Calculated properties

| Compound | Symmetry | Method | Result |
|---|---|---|---|
| Zr3NiPt2ZnGa2 | Amm2 | r2SCAN meta-GGA | zirconium 4d occupation number per atom 3.1; E_F-referenced center of mass of the occupied Zr 4d partial DOS -2.64 eV; nickel 3d occupation number per atom 8.9; E_F-referenced center of mass of the occupied Ni 3d partial DOS -2.04 eV; platinum 5d occupation number per atom 8.8; E_F-referenced center of mass of the occupied Pt 5d partial DOS -4.18 eV |
| Hf(H2PO4)(PO4)·2H2O | No. 4 | r²SCAN+rVV10 | hafnium 5d occupation number per atom 1.7; DOS-weighted average of E − E_VBM over occupied Hf 5d states -3.89 eV; hydrogen 1s occupation number per atom 0.4; DOS-weighted average of E − E_VBM over occupied H 1s states -6.63 eV; phosphorus 3p occupation number per atom 1.0; DOS-weighted average of E − E_VBM over occupied P 3p states -5.21 eV |
| BaSnSiS4 | No. 11 | r²SCAN+rVV10 | sulfur 3p occupation number per atom 4.8; DOS-weighted average of E − E_VBM over occupied S 3p states -2.49 eV |
| NiGaBO4 | No. 63 | r²SCAN+U | nickel 3d occupation number per atom 8.2; DOS-weighted average of E − E_VBM over occupied Ni 3d states -2.68 eV; gallium 4s occupation number per atom 0.5; DOS-weighted average of E − E_VBM over occupied Ga 4s states -6.47 eV; gallium 4p occupation number per atom 0.7; DOS-weighted average of E − E_VBM over occupied Ga 4p states -4.59 eV |
| CuNbO3F | No. 2 | r2SCAN meta-GGA | copper 3d occupation number per atom 9.2; DOS-weighted average of E − E_VBM over occupied Cu 3d states -1.79 eV; niobium 4d occupation number per atom 2.5; DOS-weighted average of E − E_VBM over occupied Nb 4d states -4.16 eV; oxygen 2p occupation number per atom 4.9; DOS-weighted average of E − E_VBM over occupied O 2p states -3.03 eV |
| Na4TiS4 | No. 114 | r2SCAN meta-GGA | titanium 3d occupation number per atom 2.6; sulfur 3p occupation number per atom 5.0; DOS-weighted average of E − E_VBM over occupied S 3p states -1.40 eV |
| LaSc2Mg | No. 71 | r2SCAN meta-GGA | lanthanum 5d occupation number per atom 2.9; E_F-referenced center of mass of the occupied La 5d partial DOS -1.15 eV; lanthanum 4f occupation number per atom 0.1; E_F-referenced center of mass of the occupied La 4f partial DOS -0.52 eV; scandium 3d occupation number per atom 1.8; E_F-referenced center of mass of the occupied Sc 3d partial DOS -0.79 eV |
| Rb2MoO2S2 | No. 15 | r²SCAN+rVV10 | rubidium 4p occupation number per atom 6.0; DOS-weighted average of E − E_VBM over occupied Rb 4p states -9.66 eV; molybdenum 4d occupation number per atom 4.1; DOS-weighted average of E − E_VBM over occupied Mo 4d states -3.95 eV; oxygen 2p occupation number per atom 4.8; DOS-weighted average of E − E_VBM over occupied O 2p states -3.22 eV |
| AuInAl | No. 129 | r2SCAN meta-GGA | aluminum 3p occupation number per atom 2.1; E_F-referenced center of mass of the occupied Al 3p partial DOS -3.92 eV |
| Y12Co6Te | No. 204 | r2SCAN meta-GGA | tellurium 5p occupation number per atom 4.6; E_F-referenced center of mass of the occupied Te 5p partial DOS -4.38 eV |
| YCoIrB2 | No. 119 | r2SCAN meta-GGA | boron 2p occupation number per atom 2.5; E_F-referenced center of mass of the occupied B 2p partial DOS -3.95 eV |
| C13H9F2NO | No. 2 | r²SCAN+rVV10 | carbon 2p occupation number per atom 2.7; DOS-weighted average of E − E_VBM over occupied C 2p states -5.06 eV; hydrogen 1s occupation number per atom 0.7; DOS-weighted average of E − E_VBM over occupied H 1s states -6.21 eV; oxygen 2p occupation number per atom 4.7; DOS-weighted average of E − E_VBM over occupied O 2p states -3.18 eV |
| Th4P3S | R-3m | r2SCAN meta-GGA | sulfur 3p occupation number per atom 4.3; E_F-referenced center of mass of the occupied S 3p partial DOS -5.23 eV |
| Ti2Rh9Pd | No. 123 | r2SCAN meta-GGA | titanium 3d occupation number per atom 2.7; E_F-referenced center of mass of the occupied Ti 3d partial DOS -2.46 eV; rhodium 4d occupation number per atom 8.2; E_F-referenced center of mass of the occupied Rh 4d partial DOS -2.82 eV; palladium 4d occupation number per atom 9.2; E_F-referenced center of mass of the occupied Pd 4d partial DOS -3.28 eV |
| BaBeSiO4 | No. 8 | r2SCAN meta-GGA | barium 5p occupation number per atom 5.9; DOS-weighted average of E − E_VBM over occupied Ba 5p states -10.53 eV; silicon 3p occupation number per atom 1.0; DOS-weighted average of E − E_VBM over occupied Si 3p states -4.03 eV; oxygen 2p occupation number per atom 5.2; DOS-weighted average of E − E_VBM over occupied O 2p states -2.39 eV |
| LaGa2 | P6/mmm | r2SCAN meta-GGA | lanthanum 5d occupation number per atom 2.0; E_F-referenced center of mass of the occupied La 5d partial DOS -1.73 eV; lanthanum 4f occupation number per atom 0.1; E_F-referenced center of mass of the occupied La 4f partial DOS -1.46 eV; gallium 4s occupation number per atom 1.0; E_F-referenced center of mass of the occupied Ga 4s partial DOS -6.66 eV |